protolytic elimination of HCl from PtCl2(CO)2 + HBr to form PtBrCl(CO)2 in the gas phase
functional: ωB97X-D3(BJ)
r_Pt–Br (new bond in product 1): 2.41 Å
Mayer bond order of the new Pt-Br bond in the first product: 0.79
Hirshfeld charge of Pt in the first product: 0.31 e
new H–Cl bond length in the second product: 1.28 Å
MBO(H–Cl) for the new bond in the second product: 0.99